* AgAs2 (P21/c), cadmium atom occupying a silver lattice site, 1 out of 8: PET-MAD-S 1.6+D3(BJ) (machine-learned potential) substitution energy -0.31 eV
* Cr3Si-type Mo3Pt, nickel atom occupying a platinum lattice site, 1 out of 8: r2SCAN+rVV10 substitution energy 0.60 eV
* SnSi5C4Ge2 (Pmm2), N substituting for C (site 1 of 4), 1 in 16: DFT (PBEsol) substitution energy -0.20 eV
* Hf2PtS6 (P-3m1), arsenic atom occupying a sulfur lattice site (site 3 of 3), 1 out of 24: rVV10 substitution energy 2.83 eV
* Pt11Al5 (P2/m), iridium atom occupying a platinum lattice site (site 1 of 7), 1 out of 22: MACE-MPA-0 (machine-learned potential) substitution energy 0.62 eV
* CaZn3Ga (I4mm), mercury atom occupying a gallium lattice site, 1 out of 5: hybrid DFT (HSE06) (remark: doubtful: it includes the strain energy of another functional's geometry) substitution energy 0.23 eV
* Lu3TaO7 (C2221), Ti substituting for Lu (7-fold site), 1 in 12: PET-OMat-S+D3(BJ) (machine-learned potential) substitution energy 2.30 eV
* PtNi2Al3 (P4/mmm), cadmium atom occupying an aluminum lattice site (14-fold site), 1 out of 12: DFT (PBEsol) (remark: doubtful) substitution energy 1.48 eV
* MgSc2Au4Al (R-3m), tin atom occupying a magnesium lattice site, 1 out of 4: DFT (PBEsol) substitution energy 0.35 eV
* La3Rh2Ag2Ge4 (Immm), Pd substituting for Ag, 1 in 6: PET-OMat-S (machine-learned potential) substitution energy -1.14 eV
* Y2Pt9Sb (P4/mmm), Zr substituting for Y, 1 in 4: hybrid DFT (HSE06) (remark: doubtful: it includes the strain energy of another functional's geometry) substitution energy -0.35 eV
* cubic rubidium hexaiodopalladate, barium atom occupying a rubidium lattice site, 1 out of 8: optB88-vdW (remark: doubtful: it includes the strain energy of another functional's geometry) substitution energy -2.66 eV
* La3Cu2Al3 (P21/m), zinc atom occupying a copper lattice site, 1 out of 8: MACE-MPA-0 (machine-learned potential) substitution energy -0.14 eV
* Hf2TiInN (P4/mmm), molybdenum atom occupying a titanium lattice site, 1 out of 6: hybrid DFT (HSE06) (remark: doubtful: it includes the strain energy of another functional's geometry) substitution energy 1.03 eV
* Pt3Se4 (R-3m), P substituting for Se (site 2 of 2), 1 in 16: rVV10 substitution energy -0.08 eV
* K2ZnGe2O6 (C2221), mercury atom occupying a zinc lattice site, 1 out of 4: MACE-MPA-0 (machine-learned potential) substitution energy 2.71 eV
* ilmenite NiTiO3 (R-3), Sc substituting for Ti, 1 in 8: r2SCAN+rVV10 (remark: not the ground state) substitution energy 1.01 eV
* Sc3MnS6 (R3), La substituting for Sc (site 1 of 3), 1 in 9: DFT (PBEsol) substitution energy -0.31 eV
* indium niobate (P2/c), phosphorus atom occupying an indium lattice site, 1 out of 4: PET-OMat-S+D3(BJ) (machine-learned potential) substitution energy 1.62 eV
* TiPd5Sb (P4/mmm), lead atom occupying an antimony lattice site, 1 out of 4: DFT-LDA (remark: doubtful: it includes the strain energy of another functional's geometry) substitution energy 0.45 eV
* alpha-Sn (Fd-3m), Se substituting for Sn, 1 in 32: DFT-LDA (remark: doubtful: it includes the strain energy of another functional's geometry) substitution energy 0.59 eV
* Ti2Rh (I4/mmm), zinc atom occupying a rhodium lattice site, 1 out of 9: DFT-LDA substitution energy 1.64 eV
* TiAu2 (I4/mmm), tantalum atom occupying a titanium lattice site, 1 out of 9: DFT (PBEsol) substitution energy 1.32 eV
* Zn3Ga5 (R-3m), cadmium atom occupying a zinc lattice site, 1 out of 12: MACE-MPA-0 (machine-learned potential) substitution energy 0.09 eV